formula, theory, remark, Mo-C bond length in the transition state (breaking bond) [Å], "ν‡ (magnitude of the imaginary frequency, fixed slab) [cm^-1]", "q_ads(TS), net Bader charge [e]", zero-point energy correction to the forward activation energy [eV]
the reaction MoCp(CO)2(NO)* → Mo(CO)2(NO)* + (Cp)* on Mo(111), rev-vdW-DF2, it probably has a faster way to split, 3.21, 63, -2.89, -0.10